DFT results

compound	space group	theory	calculated VBM–CBM gap [eV]
orthorhombic B₂NP	Pmc2₁	HSE06 hybrid DFT	1.86
stannite-type copper zinc tin sulfide	-	TM	0.18